First-principles data

bare amorphous InGaZnO4, one impact of a neutral 15 eV Ar atom, incidence along the normal, b = 1.69 Å to O at the top and b = 0.10 Å to In at depth 1.2 Å below the top, aimed 0.1 Å from the highest In atom, slab at 0 K, when the force on the projectile is greatest; r2SCAN meta-GGA (remark: not checked against measurements; one trajectory, not a mean; a learned potential made the glass); E_pot − E_pot(slab at rest, projectile at ∞): 10.71 eV
siloxane-terminated bare α-quartz SiO2(0001), one impact of a neutral 25 eV Ar atom, normal incidence, impact parameter 1.66 Å to a topmost O and 1.59 Å to a second O 0.2 Å below the top, T = 0 K, at maximum force on the projectile; r2SCAN+rVV10 on r2SCAN geometries (remark: not checked against measurements; one trajectory, not a mean); E_pot − E_pot(slab at rest, projectile at ∞): 7.31 eV
initially bare Si(100), with buckled dimers (p(2×2)), after adding 10.2 Cl per nm², one impact of a neutral 15 eV Ar atom, incident along the normal, aimed at a point 0.1 Å from the middle of the widest gap between the top atoms, on a line that passes 0.29 Å from Cl 1.1 Å below the top and 0.60 Å from Si 3.0 Å below the top, slab at 0 K, at the moment of the greatest force on the projectile; PBEsol on r2SCAN geometries (remark: not checked against measurements; one trajectory, not a mean); E_pot − E_pot(slab at rest, projectile at ∞): 7.60 eV
clean (110) surface of tungsten, one impact of a neutral 50 eV Ar atom, snapshot at maximum force on the projectile, 75° off normal, 0 K slab, initial line of flight 1.83 and 1.43 Å from two outermost-layer W atoms; RPBE on r2SCAN geometries (remark: not checked against measurements; one trajectory, not a mean); E_pot − E_pot(slab at rest, projectile at ∞): 4.36 eV
fluorinated (-111)-oriented surface of monoclinic-phase HfO2 with fluorine at 18.3 atoms per square nanometre, one impact of a neutral 25 eV Ar atom, incident at 55° from the normal, on a line that passes 1.85 Å from F 1.2 Å above the top and 0.91 Å from F 0.9 Å above the top, slab at 0 K, at the moment of the greatest force on the projectile; r2SCAN+rVV10 on r2SCAN geometries (remark: not checked against measurements; one trajectory, not a mean); E_pot − E_pot(slab at rest, projectile at ∞): 11.02 eV
bare α-Al2O3(0001), one impact of a neutral 25 eV Ar atom, incident along the normal, on a line that passes 0.74 Å from O 0.1 Å below the top and 1.36 Å from Al at the top, slab at 0 K, at the moment of the greatest force on the projectile; r2SCAN meta-GGA (remark: not checked against measurements; one trajectory, not a mean); E_pot − E_pot(slab at rest, projectile at ∞): 11.01 eV
clean (0001) surface of ruthenium, one impact of a neutral 25 eV Cl atom, normal incidence, impact parameter 0.77 Å to a topmost Ru and 1.30 Å to a second Ru 2.0 Å below the top, T = 0 K, at maximum force on the projectile; PBEsol on r2SCAN geometries (remark: not checked against measurements; one trajectory, not a mean); E_pot − E_pot(slab at rest, projectile at ∞): 12.06 eV
single WSe2 sheet, one impact of a neutral 25 eV H atom, 0 K slab, normal-incidence trajectory whose line lies 0.51 Å from Se at the top and 1.48 Å from W 1.7 Å under the top, taken at the projectile's force maximum; HSE06 on r2SCAN geometries (remark: not checked against measurements; the pseudopotentials make the closest collision's repulsion too low; one trajectory, not a mean); E_pot − E_pot(slab at rest, projectile at ∞): 23.59 eV
β-Si3N4(0001) with 6.0 Si–H bonds and 6.0 NH groups per nm², one impact of a neutral 25 eV Ar atom, incidence normal to the surface, impact site 0.1 Å from the uppermost Si atom, passing 0.90 Å from H sitting 1.0 Å above the top and 0.10 Å from Si sitting 0.1 Å below the top, target at 0 K, taken at the strongest force on the projectile; r2SCAN meta-GGA (remark: not checked against measurements; one trajectory, not a mean); E_pot − E_pot(slab at rest, projectile at ∞): 14.63 eV
Mo(110)-(2×1)-O, 0.5 ML O in threefold hollow sites, one impact of a neutral 50 eV Ar atom, 0° incidence, targeted 0.1 Å from the highest atom, which is O, passing 0.10 Å from O 1.1 Å over the top and 1.65 Å from Mo level with the top, 0 K slab, when the force on the projectile peaks; r2SCAN+rVV10 on r2SCAN geometries (remark: not checked against measurements; one trajectory, not a mean); E_pot − E_pot(slab at rest, projectile at ∞): 19.68 eV